The reaction O-H* + Ru(EtCp)(dmpd) → O-Ru(EtCp)* + Hdmpd (Ru(EtCp)(dmpd) = (2,4-dimethylpentadienyl)(ethylcyclopentadienyl)ruthenium) at a full inhibitor layer of butylphosphonic acid (bound by BuPO3H2 + OH* → PC4H10O3* + H2O; 0.7 per nm²) on methylated amorphous SiO2 (a model of SiOCH), with 2.8 Si-CH3 and 1.4 OH per nm² (1.45 nm² cell, gas at 10 Pa) was studied in transition-state theory on rev-vdW-DF2//r2SCAN+rVV10 (remark: not checked against measurements; from a constrained structure, not a true saddle; one patch of a glass that a learned potential made; the slab may have a lower form; the top may be a constrained point on the way into the layer; with estimated vibrations), where its log10(r_net / s⁻¹) per site at 150 °C, competing reactions neglected equals -17.7, its log10(r_net / s⁻¹) per site at 250 °C, competing reactions neglected equals -14.5 and its log10(r_net / s⁻¹) per site at 350 °C, competing reactions neglected equals -12.4.